Calculated properties

MgLa2Cu3Zn4 in P-4m2, no. 115, La_Mg[0], 40-atom supercell; PBEsol; DOS near E_F (about ±0.4 eV): 0.673 states/eV per atom
RaTe, (110) film, about 13 Å thick, with Cd for the outermost Ra; PBEsol; vacuum work function: 5.52 eV
InGa2Sn(101) surface in P4/nmm, no. 129, film 12.3 angstroms in thickness; PBEsol; average nearest-neighbour interatomic distance: 2.908 Å; distance between the top and bottom atomic planes of the slab: 11.50 Å; minimum nearest-neighbour distance: 2.815 Å
Na2ZnCl2Br2 in Cmmm, no. 65; PET-OMat-S (machine-learned potential); volume: 26.4 Å³ per atom
Tl2PdHg2Cl8 in C2/m, no. 12, Cd_Tl, on 1 of 4 sublattice sites; PBEsol (remark: doubtful); total spin moment m_s of the cell: 1 μB; largest atomic spin magnetic moment: 0.386 μB
TiMnRhSn in F-43m, no. 216, Rh_Mn[0], 32-atom supercell; CAM-B3LYP (remark: doubtful); total spin moment m_s of the cell: 2 μB; largest atomic spin magnetic moment: 0.909 μB
Cd3ZnTe4 in Pm, no. 6, V_Cd[0] (site 3 of 3), 32-atom supercell; SCAN0 (remark: doubtful); total spin moment m_s of the cell: 2 μB; largest atomic spin magnetic moment: 0.304 μB
Ir2Rh in Immm, Co substituting for Rh, 1 in 9; PBEsol+DMFT; largest persistent d-electron local moment in the paramagnet: 0.440 μB; largest instantaneous d-shell magnetic moment: 1.546 μB
Ta2Mo5 in R-3m, no. 166; PBEsol; volume: 15.9 Å³ per atom
MnAlSi in Pnma, Ga substituting for Al, 1 in 8; HSE06; cell parameter a: 5.992 Å; b lattice parameter: 3.009 Å; lattice parameter c: 7.816 Å; ⟨d⟩ from the doped site to its 14 NNs: 2.667 Å; relative variation of the volume per atom: 0.221 %
rutile VO2 in P42/mnm, F substituting for O, 1 in 16; r2SCAN; DOS near E_F (about ±0.4 eV): 0.362 states/eV per atom; spin polarization ratio near the Fermi energy: 99.53 %; total spin moment m_s of the cell: 9 μB; largest atomic spin magnetic moment: 1.149 μB
U2RuC2 in I4/mmm, (001) surface, 12.3 Å film; PBEsol; average nearest-neighbour interatomic distance: 2.221 Å; distance between the top and bottom atomic planes of the slab: 10.47 Å; minimum nearest-neighbour distance: 2.134 Å
TaAl6, (101) film, about 8 Å thick ({771} on the underlying cubic axes), with In for the outermost Al; HSEsol; vacuum work function: 4.31 eV
Sr2Pt3PdAl4 in P-4m2, no. 115; r2SCAN; DOS near E_F (about ±0.4 eV): 0.461 states/eV per atom
Pb5S2SeTe2 in C2/m; PBEsol (remark: doubtful); average electron effective mass: 0.12 mₑ
LuPb2(101) surface in I4/mmm, no. 139, film 10.9 angstroms in thickness; r²SCAN+SOC (remark: doubtful); DOS near E_F (about ±0.2 eV): 0.832 states/eV per atom
CoGe(100) surface in Pnma, no. 62, film 13.4 angstroms in thickness; r2SCAN (remark: doubtful: the reference from which the result counts may be unsound); specific surface energy: 1.81 J/m^2
TaNb3Au8 in Immm, no. 71; HSE06; DOS near E_F (about ±0.4 eV): 0.235 states/eV per atom; mixing enthalpy with respect to P6/mmm NbAu2 and P6/mmm TaAu2: -2.866 meV/atom
CoAuSn6 in R-3, no. 148; r²SCAN-L; DOS near E_F (about ±0.4 eV): 0.531 states/eV per atom
Sn3Ge2 in C2, no. 5, As_Sn (site 1 of 6), on 1 of 18 sublattice sites; PET-OMat-S (machine-learned potential); substitution energy E_sub: 0.05 eV
A15 Nb3Au; HSE06; DOS near E_F (about ±0.4 eV): 1.040 states/eV per atom
TaPt12In3 in P4/mmm, no. 123, Zn_In (site 1 of 2), on 1 of 6 sublattice sites; r2SCAN; substitution energy E_sub: 0.38 eV
Fe2IrRh6(100) surface in C2/m, no. 12, film 12.4 angstroms in thickness; HSEsol; net magnetization: 1.09 Bohr magnetons per atom
ZrRhNiIn in F-43m, no. 216, Cd_In, on 1 of 8 sublattice sites; vdW-DF3-opt2 (remark: doubtful: it includes the strain energy of another functional's geometry); substitution energy E_sub: 0.48 eV
Ba2AuN in R3m; HISS; theoretical electronic band gap: 1.49 eV
Mn2TiSe4 in P1, no. 1, I_Se (next to 3 Mn and 1 Ti), on 1 of 20 sublattice sites; r2SCAN; cell parameter a: 3.718 Å; b lattice parameter: 6.626 Å; lattice parameter c: 7.186 Å; ⟨d⟩ from the doped site to its 4 NNs: 2.872 Å; relative variation of the volume per atom: 2.177 %
Mn2GeBr6 in C2/m, no. 12; rVV10; largest atomic spin magnetic moment: 4.516 μB
Zr2PdSi2 in P4/mbm, no. 127, Si_i[0], 40-atom supercell, elemental reference states; PET-MAD-S 1.6 (machine-learned potential); formation enthalpy: 1.54 eV
wurtzite-stannite Cu2ZnSiSe4; DD-r²SCANH; theoretical widest band gap in the vicinity of the Fermi level: 1.742 eV; theoretical occupied-unoccupied gap: 1.742 eV; vs expt.: band gap 2.2 eV (orthorhombic, wurtzite-derived)
LaIrGe2Si in I4mm, no. 107; r²SCAN+SOC; theoretical electronic band gap: 0.00 eV
NbRu2RhAl2(110) surface in P4mm, no. 99, film 6.5 angstroms in thickness; PBEsol; vacuum work function: 4.73 eV
V2Se3, Vac_Se[0] (site 3 of 3) in a sheet, 30-atom supercell; r2SCAN; vacuum work function: 5.01 eV